{"compound": "Ta3B4", "space_group": "Immm", "system": "Mo substituting for Ta (12-fold site), 1 in 15", "method": "HISS", "average DOS within approximately ±0.4 eV of the Fermi level [states/eV per atom]": 0.228}
{"compound": "AgRb₂Br₃Cl", "space_group": "Amm2, no. 38", "system": "neutral vacant Ag site, 28-atom cell", "method": "AM05", "average DOS within approximately ±0.4 eV of the Fermi level [states/eV per atom]": 0.530}
{"compound": "γ-Ti₃O₅", "system": "W substitutional on Ti (site 1 of 2), 16.7% W", "method": "TM", "average DOS within approximately ±0.4 eV of the Fermi level [states/eV per atom]": 0.445}
{"compound": "Pt4Cu", "space_group": "C2/m", "system": "Cd substituting for Cu, 1 in 6", "method": "HSE06 hybrid DFT", "remark": "doubtful: the average over energy may be far from the value at the Fermi level itself, and can even change the other way", "average DOS within approximately ±0.4 eV of the Fermi level [states/eV per atom]": 0.643}